Calculated properties

We ran HSE06 on Rb2CdSiTe4 (space group I-42m) and found that its E_f is -0.72 eV atom⁻¹. When Heusler NbCo2Al (space group Fm-3m) (at a pressure of 2 GPa) is calculated with PBEsol, the cell length a is 5.872 angstrom, the crystal density is 7.800 g cm⁻³, the average nearest-neighbor distance is 2.543 angstrom, the minimum first-shell distance around Co is 2.543 angstrom, the longest Co–X distance (X = first-shell neighbor) is 2.543 angstrom and the (V − V0)/V0 is -0.929 %. Measurements on NbCo2Al (L2_1, Fm-3m) at ambient pressure find a = 5.935 Å. When TiAlMo12 (space group P2/m) is calculated with PBEsol, the volume per atom is 15.2 Å³/atom. We ran PBEsol on In3AuO6 (space group P-1) (at a pressure of 2 GPa) and found that its absorption edge at α = 10 μm⁻¹ is 2.464 eV, its optical reflectivity at a wavelength of 589 nm is 24.93 %, its refractive index at 589 nm is 2.972, its k (589 nm) is 0.242, its refractive index at 193 nm is 2.091 and its k (193 nm) is 0.947.